La₂Cs₂SSe₃ (P3m1) (-0.75% (0001) biaxial strain) was studied in r2SCAN, where its static k value equals 12.